Simulation summary

crystal & space group & case & functional & remark & result \\
\hline
Bi$_{2}$AuSb & #166 & (10$\bar{1}$0) surface, 3.7-Å-thick slab & PBEsol & - & work function φ 4.3 eV \\
SnSrTeO$_{6}$ & #149 & (11$\bar{2}$0) surface, 10.7-Å-thick slab & MACE-MPA-0+D3(BJ) (machine-learned potential) & - & surface energy 1.4 J/m² \\
AlSc$_{4}$YN$_{6}$ & #156 & Y$_\text{Al}^{0}$, supercell size: 48 atoms & r2SCANh & - & theoretical maximum gap around the Fermi energy 0.937 eV; theoretical energy separation between the highest filled and lowest empty states 0.937 eV \\
Pt$_{4}$Fe & #87 & (100) surface, 12.2-Å-thick slab & LDA & doubtful: it includes the strain energy of another functional's geometry & surface energy 2.8 J/m² \\